Calculated properties

crystal	symmetry	theory	enthalpy of formation [eV per atom]
CdIrFe3	C2/m, #12	r2SCAN meta-GGA	-0.10